## Ba5Pt2In (Fmmm), Cd substituting for In, 1 in 4
PET-OMAD-S (machine-learned potential) results
ΔE_sub: 0.43 eV

## Sc₃Co₂Al₄ (P-6), neutral Al on the Sc site, 27-atom supercell, elemental reference states
MACE-MPA-0 (machine-learned potential) results
E_f: 0.61 eV

## Ta₄Pt₅Zn (P4/mmm), (1 0 1) face, film thickness 8.3 Å
r2SCAN meta-GGA results
⟨d_NN⟩: 2.695 Å
film thickness (nucleus to nucleus): 7.842 Å
minimum nearest-neighbour distance: 2.623 Å

## InNbO₄ (Pnc2), In-site Si, sublattice concentration 1/4
r2SCAN meta-GGA results
M_tot per cell: 1 μ_B
highest spin moment of any atom: 0.417 μ_B

## CsRbHg₃Sn₂S₈ (P1)
GGA-PBEsol results
shear sound speed (polycrystalline): 1.211 km/s
Debye temperature Θ_D from the average sound velocity: 131.9 K

## InGaZnO4 (R3m), Tl substituting for Zn, 1 in 4
HSE06 hybrid DFT results
remark: doubtful: it includes the strain energy of another functional's geometry
ΔE_sub: 3.46 eV

## Na3LiB4C4 (P-6m2)
LAK results
m_h* (harmonic average over directions): 0.353 mₑ

## MgCdIn₄O₈ (C2/m), neutral In monovacancy (4-fold site), 28-atom supercell, elemental reference states
MACE-MPA-0 (machine-learned potential) results
E_f: 7.23 eV